Crystal  Case  Theory  Length of the newly formed Al–N bond in the product [angstrom]
(10-10) face of AlN with all outermost Al singly NH2-terminated and all outermost N singly H-terminated  reaction NH2* + aniline → NHPh* + NH3 (surface group's replacement), 0.93 nm² supercell  r2SCAN+rVV10  1.85